Calculated properties

reaction Cu(hfac)(vtms)* → Cu(CF3C(O)CC(CF3)O)(vtms)* + H* on Al-terminated θ-CuAl2(001) precovered with 1.6 CH3CH(CH2)CH3 per nm², 1.83 nm² cell, hfac: hexafluoroacetylacetonate, vtms: vinyltrimethylsilane, SiC5H12; harmonic transition-state theory on r²SCAN+rVV10//rev-vdW-DF2 (remark: the same calculation in rev-vdW-DF2 missed its lab check on clean surfaces' barriers; the layer has a lower arrangement that the search missed; may be too fast, as any rise to the separated fragments isn't counted); base-10 logarithm of the forward reaction rate constant in s⁻¹ at 200 °C: -10.8; base-10 logarithm of the forward reaction rate constant in s⁻¹ at 300 °C: -6.6; base-10 logarithm of the forward reaction rate constant in s⁻¹ at 400 °C: -3.6; common logarithm of the reaction probability per surface collision from the gas phase at 300 °C, layer blocking not included: 0.0
bare Cu(111), C atom (in CO; bonded to O, and to 3 Cu of the surface) of the adsorbed product of the step W(CO)6 → W(CO)5* + CO*, coverage 1.14 per nm²; r²SCAN on r²SCAN+rVV10 geometries (remark: the product may have lower forms); ground-state Bader charge of C: 0.72 e; final-state partial charge on C from Bader analysis, including the charge of the core hole: 0.03 e; ΔN_Bader of the adsorbate (core-hole state minus ground state, overestimates charge transfer): 1.17
Ir interstitial in a-MgAl2O4, in charge state +3, E_F = (E_VBM + E_CBM)/2, averaged over the most favourable site per cell; HSE06 on r²SCAN geometries (remark: not checked against measurements; a learned potential made the glass); E_sol (ref. free Ir atom): -1.49 eV
amorphous InGaZnO4 of low density (5.53 g/cm³), In atom (bonded to 5 O; 3.66 Å from the defect) at an O vacancy with one H 4.3 Å away (charge +1; as H on metal; the missing O was bonded to 3 Ga and 1 Zn; the metals nearest to the vacant site are Ga at 2.1 Å, Zn at 2.2 Å, Ga at 2.4 Å, Ga at 2.5 Å and Ga at 3.1 Å); LAK on r²SCAN geometries (remark: such values missed their lab check, which had only other elements; a learned potential made the glass; the structure isn't a minimum in HSE06); QCC C_Q for In-115: 324 MHz
a-Ga-Zn-O (cation ratio Ga:Zn = 1:5), Zn atom (bonded to 4 O at 1.92 to 2.02 Å) (the lower in coupling of 2 such), pristine structure from quench run 5; LAK on r²SCAN geometries (remark: such values missed their lab check; a learned potential made the glass); ⁶⁷Zn quadrupolar coupling constant C_Q: -20.4 MHz
amorphous In-Ga-Zn-O (In:Ga:Zn = 1:4:1), O atom (bonded to 2 Ga and 1 Zn at 1.82 to 1.87 Å), pristine structure from quench run 5; r²SCAN with semicore states (remark: such values missed their lab check; a learned potential made the glass); ¹⁷O NMR quadrupolar coupling parameter C_Q: 5.59 MHz
alpha-cristobalite SiO2 (101) surface carrying 4.9 × 10¹⁴ single silanols/cm², band of the Si-O stretch of OH bonded to Si (mixed with the motion of the slab's own bonds; 3 modes per cell) at the reacting site after the step O-H* + SiMe3(NMe2) → O-SiMe3* + HNMe2, 1.6 nm² surface cell; HSE06-D3(BJ) (remark: the product may have lower forms); average length of the bonds undergoing the stretching vibration: 1.621 angstrom
reaction PtCl2(CO)2* → PtCl2(CO)* + CO* on Si-terminated PtSi(011) (axes b < a < c) precovered with 5.7 Cl per nm², supercell area of 1.58 nm²; harmonic transition-state theory on RPBE//rev-vdW-DF2 (remark: the saddle has no imaginary mode on a rigid slab; the surface itself rearranges; the layer rearranges into a higher form than its reference, and a lower one may exist; may be too fast, as any rise to the separated fragments isn't counted); common logarithm of the reaction probability per surface collision from the gas phase at 300 °C, layer blocking not included: -34.4
γ-InSe (R3m) with 6.25 % of the In atoms substituted by Sn, i.e. 1.1×10²¹ Sn per cm³, layered bulk, q = 0 dopants in a periodic supercell, site adjacent to 3 Se and 1 In on the +z side of its layer, cell fixed at the host r2SCAN+rVV10 lattice, dopant site 3m, spin-orbit coupling not included; TASK on r²SCAN+rVV10 geometries (remark: not checked against measurements; another form is close in energy, and other methods may prefer it; its carriers are neither clearly free nor bound); calculated majority-spin in-gap impurity band centroid above the valence band edge: 1.31 eV; calculated bottom of the majority-spin impurity band in the band gap, measured from the valence band maximum: 0.67 eV; calculated energy above E_v of the top of the majority-spin impurity band in the band gap: 1.59 eV; electron occupancy of the in-gap impurity band in the majority-spin channel: 77 %; Sn contribution to the majority-spin impurity band in the band gap: 23 %; degree of localisation of the majority-spin in-gap impurity band on the atoms neighbouring Sn: 52 %
InGaZnO4 (R3m) with La on 11.1% of the In sites (1.4×10²¹ cm⁻³), crystal with Ga and Zn in separate layers, periodic array of neutral dopants, at the undoped r2SCAN lattice, site symmetry m; r²SCAN (remark: not checked against measurements; the cell's shape limits the site symmetry); mean radius R_1 of the first coordination shell of La: 2.381 angstrom; shortest La nearest-neighbor distance: 2.369 angstrom; maximum nearest-neighbour distance of La: 2.391 angstrom; distance of La from the ideal lattice position: 0.00 angstrom; average first-shell distance around the replaced atom in the undoped lattice: 2.188 angstrom
one vanadium atom on free-standing monolayer 1H-MoSe2 with a vacancy of one molybdenum and three of its selenium neighbours (cut from the upper face), at the transition state for crossing the sheet; r²SCAN+rVV10; Δz from the sheet mid-plane (positive upward): -0.73 angstrom; Bader charge of V: 1.03 e; Hirshfeld atomic spin moment, V: 0.08 μB; net magnetic moment (spin): 1 μB; shortest vanadium–selenium distance: 2.39 angstrom; shortest vanadium–molybdenum distance: 2.47 angstrom
a single Ru adatom at a B step (with a triangular microfacet) of Ag(111); transition-state theory on RPBE with r²SCAN+rVV10's prefactor (remark: the same calculation in r2SCAN+rVV10 missed its lab check on barriers; the adatom is metastable, as it's lower once it enters or rearranges the surface); single-path hop rate of a step-attached adatom along the step foot at 25 °C: 410000 s⁻¹; single-path hop rate of a step-attached adatom along the step foot at 100 °C: 9.2e+06 s⁻¹; single-path hop rate of a step-attached adatom along the step foot at 250 °C: 3.2e+08 s⁻¹; single-path hop rate of a step-attached adatom along the step foot at 400 °C: 2.3e+09 s⁻¹
hafnium zirconate (HfZrO4) (Pc), (C_O + H_i) complex, O position, neighbour shell 1 Hf + 2 Zr averaging 2.11 Å, spin moment 0 μB at q = +3, 1 μB at q = +2, metastable at q = +2; DD-r²SCAN (remark: it has rearranged away from the named sites; one charge is never the lowest (negative U); such values missed their lab check); Franck–Condon shift d_FC in charge state +3, from the geometry of charge state +2: 2.70 eV; Huang–Rhys S of the final charge state +3 after a vertical transition at the geometry of charge state +2: 39; effective phonon energy at charge +3, +3/+2 configuration coordinate: 69 meV; Franck–Condon shift d_FC in charge state +2, from the geometry of charge state +3: 2.47 eV; Huang–Rhys S of the final charge state +2 after a vertical transition at the geometry of charge state +3: 54; effective phonon energy at charge +2, +3/+2 configuration coordinate: 43 meV
WBr5 on the Si-terminated tetragonal WSi2(112) surface at an initial Br coverage of 5.6 atoms/nm², supercell area of 1.24 nm²; r²SCAN+rVV10//rev-vdW-DF2 (remark: the same calculation in rev-vdW-DF2 missed its lab check on clean surfaces; the surface itself rearranges; the layer rearranges into a higher form than its reference, and a lower one may exist; the layer has a lower arrangement that the search missed); surface binding energy of the adsorbate, E_b (negative if bound): -0.70 eV
diamond cubic elemental silicon, (Au_Si + Cr_i) complex, charge 0, spin 3/2, about C3v symmetry, nucleus: Au with 4 Si at 2.32 to 2.50 Å and 1 Cr at 2.61 Å, part of the defect, 2.61 Å from the atom with the most spin; HSE06 (remark: transition-metal guests' couplings missed their lab check; may be spin-contaminated; sensitive to the k-mesh; the orbital term is left out, and may be large); ¹⁹⁷Au principal hyperfine coupling constant of smallest magnitude: 17.0 MHz; middle-magnitude ¹⁹⁷Au hyperfine A-tensor eigenvalue: 17.0 MHz; ¹⁹⁷Au principal hyperfine coupling constant of largest magnitude: 28.2 MHz; core-polarisation part of the ¹⁹⁷Au Fermi-contact coupling: 1.03 MHz
clean GaN(10-10), ordered monolayer of the phosphonic acid C11H26NO3P (R-PO(OH)2 → RPO3H* + H*, R = 11-aminoundecyl, H* on a surface anion), grafting density 2.43 molecules/nm², 2 per simulation cell; optB88-vdW on rev-vdW-DF2 geometries (remark: not checked against measurements; protons moved, so the layer isn't quite the equation's product); monolayer formation energy per molecule from the uncoated substrate and the vapor (negative values favorable): -6.47 eV
amorphous In-Ga-Zn oxide (In:Ga:Zn = 4:1:1), O atom (bonded to 2 In and 1 Zn; 3.46 Å from the defect) at interstitial H (charge +1; as a hydroxyl; nearest metals Ga at 2.7 Å, In at 2.7 Å, In at 2.8 Å, In at 2.9 Å and In at 3.0 Å); LAK on r²SCAN geometries (remark: such values missed their lab check; a learned potential made the glass; includes a lasting rearrangement of the glass); ¹⁷O NMR quadrupolar coupling parameter C_Q: 2.92 MHz
zircon (ZrSiO4), (La_Zr + V_O) complex, charge -2, spin 1/2, about Cs symmetry, nucleus: O with 1 Si at 1.62 Å, 1 Zr at 2.10 Å and 1 La at 2.47 Å, 5.19 Å from the atom with the most spin, mean of 2 alike; DD-PBE0 on HSE06 geometries; isotropic hyperfine interaction with the oxygen-17 nucleus: -6.50 MHz; ¹⁷O dipolar hyperfine coupling T (A∥ = a_iso + 2T): -1.35 MHz; electric quadrupole interaction constant eQV_zz/h of O-17: -3.81 MHz; N↑ − N↓ in the atom's Voronoi cell: 0.019 electrons
amorphous-phase HfF4, reaction Hf(C2H5)4* → Hf vacancy + Hf(C2H5)4(g) at a top Hf atom (originally bonded to 6 F), 1.39 nm² supercell; HSE06-D3(BJ)//r²SCAN+rVV10 (remark: not checked against measurements; one site of one small amorphous model); energy cost of releasing the etch product from the surface into the gas phase: 1.55 eV
single Pt atom adsorbed on Rh(111) at a biaxial strain of −3%; PBEsol; shortest distance to an Rh atom at the most stable adsorption site: 2.52 angstrom; z_ad − z_top(clean) at the lowest-energy site: 2.04 angstrom; Bader charge at the lowest-energy site: -0.19 e; magnitude of the adatom's Hirshfeld magnetic moment (spin only) at the lowest-energy site: 0.00 μB; hcp−fcc hollow-site energy difference: 0.073 eV
α-Al2O3 (R-3c), Zr on Al's site next to interstitial H, in its lowest form at each charge; HSE06 (remark: not checked against measurements); charge-state -1 relaxation volume, Fermi level pinned to the valence band edge: 15.7 Å3; relaxation volume in charge state -1 with the Fermi level at the conduction band minimum: 7.5 Å3
hydroxylated (111)-oriented slab of bixbyite In2O3 with 3.4 bridged OH groups per nm², O atom (in CH4GaO; bonded to H and Ga; accepting an H bond from O) of the adsorbed product of the step O-GaMe2* + H2O → O-GaMe(OH)* + CH4 (earlier: GaMe3 binds at O-H and loses Me as CH4), surface coverage 0.56 nm⁻²; HSE06 ΔSCF on r²SCAN+rVV10 geometries (remark: its lab check passed, but had no case like this; the product may have lower forms); E_B(O 1s) (adsorbate-free surface E_vac = 0, calibrated to one experimental line): 536.04 eV; E_B(O 1s) − E_B(substrate O 1s): 2.21 eV
m-zirconium oxide, (F_O + Ti_Zr) complex, charge -1, spin 1, on the O site with 3 Zr at a mean 2.09 Å, about C1 symmetry, nucleus: F with 2 Zr at 2.15 to 2.26 Å and 1 Ti at 2.20 Å, part of the defect, 2.2 Å from the atom with the most spin; PBEsol on HSE06 geometries (remark: in a test radical the isotropic part was over 25% off the all-electron value); Fermi contact hyperfine constant for ¹⁹F: 12.5 MHz; anisotropic ¹⁹F hyperfine constant b (A∥ = a + 2b): -3.33 MHz
SiMe3(NMe2) adsorbed on bare diamond(100), with symmetric dimers (2×1), coverage 0.99 per nm², intact; r²SCAN+rVV10 (remark: a lower magnetic state wasn't used; at best metastable, as a reacted form is lower in r2SCAN+rVV10); nearest nonbonded approach of adsorbate H to surface C: 2.72 angstrom